Computed values

compound & symmetry & functional & result \\
\hline
Hf$_2$Al$_4$C$_5$ & R$\bar{3}$m, no. 166 & r2SCAN & mean Bader basin volume (Hf) 11.2 Å³; mean Bader basin volume (Al) 4.3 Å³; mean Bader basin volume (C) 18.1 Å³ \\
RuPdSb$_6$ & C2/m, no. 12 & r2SCAN+rVV10 & mean Bader basin volume (Ru) 19.5 Å³; mean Bader basin volume (Pd) 20.2 Å³; mean Bader basin volume (Sb) 27.0 Å³ \\
Ti$_5$Al$_2$Sn & I4/mcm, no. 140 & r2SCAN & mean Bader basin volume (Ti) 13.8 Å³; mean Bader basin volume (Al) 21.3 Å³; mean Bader basin volume (Sn) 28.8 Å³ \\
KMnInBr$_4$ & P2$_1$/m, no. 11 & r2SCAN+U+rVV10 & mean Bader basin volume (K) 21.9 Å³; mean Bader basin volume (Mn) 14.6 Å³; mean Bader basin volume (In) 31.2 Å³; mean Bader basin volume (Br) 40.8 Å³ \\
Ag$_7$In$_4$Ga & C2/m, no. 12 & r2SCAN & mean Bader basin volume (Ag) 19.2 Å³; mean Bader basin volume (In) 20.8 Å³; mean Bader basin volume (Ga) 18.1 Å³ \\
Zr$_3$RhIrAuZn$_3$ & P$\bar{6}$, no. 174 & r2SCAN & mean Bader basin volume (Zr) 13.9 Å³; mean Bader basin volume (Rh) 22.3 Å³; mean Bader basin volume (Ir) 24.2 Å³; mean Bader basin volume (Au) 22.9 Å³; mean Bader basin volume (Zn) 14.7 Å³ \\
C$_{12}$H$_{16}$ClN$_3$O$_2$S & P$\bar{1}$, no. 2 & r2SCAN+rVV10 & mean Bader basin volume (C) 8.6 Å³; mean Bader basin volume (H) 5.5 Å³; mean Bader basin volume (O) 17.5 Å³; mean Bader basin volume (N) 13.6 Å³; mean Bader basin volume (S) 25.6 Å³; mean Bader basin volume (Cl) 31.0 Å³ \\
TiRh$_2$Al$_8$ & Immm, no. 71 & r2SCAN & mean Bader basin volume (Ti) 12.3 Å³; mean Bader basin volume (Rh) 31.9 Å³; mean Bader basin volume (Al) 11.5 Å³ \\
Pd$_{13}$Sn$_2$ & P$\bar{1}$, no. 2 & r2SCAN & mean Bader basin volume (Pd) 15.5 Å³; mean Bader basin volume (Sn) 15.0 Å³ \\
SrLaGa$_4$ & Immm, no. 71 & r2SCAN & mean Bader basin volume (Sr) 20.2 Å³; mean Bader basin volume (La) 24.9 Å³; mean Bader basin volume (Ga) 25.7 Å³ \\
WMo2Te4S2 & P3m1 & r2SCAN+rVV10 & mean Bader basin volume (W) 14.1 Å³; mean Bader basin volume (Mo) 15.5 Å³; mean Bader basin volume (Te) 29.4 Å³; mean Bader basin volume (S) 24.6 Å³ \\
Cr2SnV3(PO4)6 & P1 & r2SCAN+U & mean Bader basin volume (Cr) 10.5 Å³; mean Bader basin volume (Sn) 9.5 Å³; mean Bader basin volume (V) 7.9 Å³; mean Bader basin volume (P) 2.8 Å³; mean Bader basin volume (O) 15.1 Å³ \\
Y3PdAl3Si2 & P-62m & r2SCAN & mean Bader basin volume (Y) 15.6 Å³; mean Bader basin volume (Pd) 30.1 Å³; mean Bader basin volume (Al) 12.7 Å³; mean Bader basin volume (Si) 29.8 Å³ \\
Y$_3$Mg$_2$AgAu$_3$ & Amm2, no. 38 & r2SCAN & mean Bader basin volume (Y) 16.6 Å³; mean Bader basin volume (Mg) 7.5 Å³; mean Bader basin volume (Ag) 24.2 Å³; mean Bader basin volume (Au) 37.0 Å³ \\
LaRh$_2$Al$_2$ & I4/mmm, no. 139 & r2SCAN & mean Bader basin volume (La) 21.2 Å³; mean Bader basin volume (Rh) 28.7 Å³; mean Bader basin volume (Al) 7.7 Å³ \\
Ac2O2(SO4) & C2/c & r2SCAN & mean Bader basin volume (Ac) 21.8 Å³; mean Bader basin volume (S) 3.5 Å³; mean Bader basin volume (O) 14.7 Å³ \\
SrAgP & P6$_3$/mmc, no. 194 & r2SCAN & mean Bader basin volume (Sr) 18.7 Å³; mean Bader basin volume (Ag) 22.9 Å³; mean Bader basin volume (P) 28.4 Å³ \\
LiBiSe$_2$ & R$\bar{3}$m, no. 166 & r2SCAN & mean Bader basin volume (Li) 4.2 Å³; mean Bader basin volume (Bi) 23.2 Å³; mean Bader basin volume (Se) 35.0 Å³ \\
Sc2Cr2Ge2C & I4/mmm & r2SCAN & mean Bader basin volume (Sc) 11.5 Å³; mean Bader basin volume (Cr) 10.5 Å³; mean Bader basin volume (Ge) 27.1 Å³; mean Bader basin volume (C) 11.4 Å³ \\
RbYHgBr6 & P-31c & r2SCAN+rVV10 & mean Bader basin volume (Rb) 29.7 Å³; mean Bader basin volume (Y) 14.8 Å³; mean Bader basin volume (Hg) 21.2 Å³; mean Bader basin volume (Br) 42.0 Å³ \\
Bi$_2$NiInO$_6$ & Pc, no. 7 & r2SCAN+U & mean Bader basin volume (Bi) 16.3 Å³; mean Bader basin volume (Ni) 8.9 Å³; mean Bader basin volume (In) 11.5 Å³; mean Bader basin volume (O) 12.5 Å³ \\
Y6Al2SiS14 & P3 & r2SCAN & mean Bader basin volume (Y) 14.5 Å³; mean Bader basin volume (Al) 4.7 Å³; mean Bader basin volume (Si) 5.4 Å³; mean Bader basin volume (S) 27.2 Å³ \\
SrCa$_2$Cu$_2$Ge$_2$ & R$\bar{3}$m, no. 166 & r2SCAN & mean Bader basin volume (Sr) 20.2 Å³; mean Bader basin volume (Ca) 15.9 Å³; mean Bader basin volume (Cu) 22.4 Å³; mean Bader basin volume (Ge) 33.8 Å³ \\
W$_2$IrB$_2$ & Immm, no. 71 & r2SCAN & mean Bader basin volume (W) 12.9 Å³; mean Bader basin volume (Ir) 15.8 Å³; mean Bader basin volume (B) 7.5 Å³ \\
Cr2MnZn & P4mm & r2SCAN & mean Bader basin volume (Cr) 13.6 Å³; mean Bader basin volume (Mn) 13.7 Å³; mean Bader basin volume (Zn) 15.4 Å³ \\
ZnPO$_3$F & P$\bar{1}$, no. 2 & r2SCAN & mean Bader basin volume (Zn) 10.2 Å³; mean Bader basin volume (P) 2.8 Å³; mean Bader basin volume (O) 15.4 Å³; mean Bader basin volume (F) 16.6 Å³ \\
LaAu2F8 & I422 & r2SCAN & mean Bader basin volume (La) 17.9 Å³; mean Bader basin volume (Au) 18.4 Å³; mean Bader basin volume (F) 14.9 Å³ \\
Nb$_3$O$_2$Cl$_5$ & Pnnm, no. 58 & r2SCAN & mean Bader basin volume (Nb) 12.4 Å³; mean Bader basin volume (O) 13.1 Å³; mean Bader basin volume (Cl) 26.1 Å³ \\
Na2TlPmI6 & R3 & r2SCAN+rVV10 & mean Bader basin volume (Na) 10.2 Å³; mean Bader basin volume (Tl) 33.5 Å³; mean Bader basin volume (Pm) 20.3 Å³; mean Bader basin volume (I) 54.6 Å³ \\
LiGaSiF6 & P312 & r2SCAN & mean Bader basin volume (Li) 2.9 Å³; mean Bader basin volume (Ga) 24.2 Å³; mean Bader basin volume (Si) 2.3 Å³; mean Bader basin volume (F) 14.7 Å³ \\
Eu$_2$YbCoC$_4$ & C2/m, no. 12 & r2SCAN & mean Bader basin volume (Eu) 19.1 Å³; mean Bader basin volume (Yb) 15.7 Å³; mean Bader basin volume (Co) 17.0 Å³; mean Bader basin volume (C) 13.8 Å³ \\
La$_2$Ag$_{12}$Al$_5$ & R$\bar{3}$m, no. 166 & r2SCAN & mean Bader basin volume (La) 23.4 Å³; mean Bader basin volume (Ag) 20.7 Å³; mean Bader basin volume (Al) 13.3 Å³ \\